FeSi-type PdGa(001) slab, 9.8 Å thin film by HSE06 hybrid DFT → density of states within about 0.2 eV of the Fermi energy 0.237 states/eV per atom